- gas-phase reaction NbF5(AsH3) → NbF5 + AsH3: ωB97M(2)//PBE0-D3(BJ) (remark: not checked against measurements) bond-breaking enthalpy at 298 K 39.9 kJ mol⁻¹
- gas-phase reaction TiF4(thf) → TiF4 + THF, thf: tetrahydrofuran: ωB97M-V//PBE0-D3(BJ) (remark: not checked against measurements) bond-breaking enthalpy at 298 K 68.9 kJ mol⁻¹, ΔrG (298 K, 1 bar) 23 kJ mol⁻¹, ΔrG (500 K, 1 bar) -10 kJ mol⁻¹, ΔrG (700 K, 1 bar) -42 kJ mol⁻¹